DFT results

## Pt7Pd5Sc2Mg2 (I-42m)
LDA results
remark: doubtful: it includes the strain energy of another functional's geometry
energy of mixing from MgScPd6 and MgScPt6 in the P4/mmm structure: -3.932 meV/atom